Compound; Space group; Theory; Formation energy per atom [eV atom⁻¹]
InGaAlAs3; I4mm; r2SCAN-L; -0.1